Computed values

Q: What does MACE-MPA-0 (machine-learned potential) give for P substituting for Ge (site 6 of 6) in SnSi2Ge3 (space group Cm) (1 in 18)?
A: The substitution energy is 0.0 eV.

Task: estimate the DFT-PBEsol result for substitutional lead in bcc In (site fraction 1/32).
Answer: substitution energy 0.1 eV

Task: estimate the PET-OMat-S (machine-learned potential) result for tellurium on the bromine site in NaCl-type NaBr (site fraction 1/16).
Answer: substitution energy 3.0 eV

Q: What does WC give for tantalum on the ruthenium site in marcasite-type RuTe2 (space group Pnnm, no. 58) (site fraction 1/8) (remark: doubtful: it includes the strain energy of another functional's geometry)?
A: The substitution energy is 1.3 eV.